Task: estimate the HSE06 result for vacant O site in a stack of (010)-oriented monoclinic HfO₂ between TiN(001) contacts with 3.7×10¹⁴ more O atoms per cm² (within the monoclinic HfO₂ layer, d = 4.3 Å from the electrode's outermost plane, interface 2, 4 Hf neighbours, 9.4×10¹³ cm^-2) (remark: one site in one model).
Answer: number of electrons donated to the metal gate by the defect, Bader partitioning 1.06 and shortest distance across the vacancy, Hf-Hf 3.75 Å

Q: What does r2SCAN give for Al on Hf's site in a stack of orthorhombic Hf0.5Zr0.5O2 between TiN(111) electrodes with 5.6 more O per nm² (3.1 Å from the electrode's outer plane at interface 1, in the orthorhombic Hf0.5Zr0.5O2, at a site bonded to 7 O, 6.3×10¹³ per cm²) (remark: one site in one model)?
A: The number of electrons donated to the metal gate by the defect, Bader partitioning is -0.39, the distance from the Al atom to its nearest bonded neighbour, O is 1.83 Å and the Bader effective charge of the Al atom (negative = electrons gained) is 2.58 e.

Q: What does HSE06 give for an O vacancy in a stack of amorphous HfO₂ sandwiched between TaN(001) electrodes (d = 1.9 Å from the electrode's outermost plane, interface 2, 2 Hf + 1 Ta coordination, 8.0×10¹³ cm^-2) (remark: one site in one model; the defect moves or rebonds away from this site)?
A: The number of electrons donated to the metal gate by the defect, Bader partitioning is 1.03.

Q: What does LAK give for Nb substituting for Hf in a Ti₃AlC(001)/monoclinic HfO₂(001)/Ti₃AlC(001) stack (2.2 Å from the outer electrode plane, interface 1, nearest neighbours 6 O, 7.5×10¹³ per cm²) (remark: one site in one model)?
A: The number of electrons donated to the metal gate by the defect, Bader partitioning is -0.64 and the Bader effective charge of the Nb atom (negative = electrons gained) is 1.19 e.

Task: estimate the HSE06 result for N substituting for O in amorphous HfO₂ sandwiched between W(110) electrodes (d = 1.1 Å from the electrode's outermost plane, interface 1, 1 Hf + 3 W coordination, 8.8×10¹³ cm^-2) (remark: one site in one model).
Answer: number of electrons donated to the metal gate by the defect, Bader partitioning -0.28 and Bader effective charge of the N atom (negative = electrons gained) -1.65 e